DFT results

| compound | symmetry | method | ρ [g/cc] | energy relative to the most stable decomposition products [meV atom⁻¹] | cohesive energy of the solid [eV/atom] | density of states at the Fermi energy [per eV per atom] |
|---|---|---|---|---|---|---|
| BaPd$_{2}$In$_{3}$ | No. 191 | r2SCAN | 8.03 | 47 | 3.51 | 0.58 |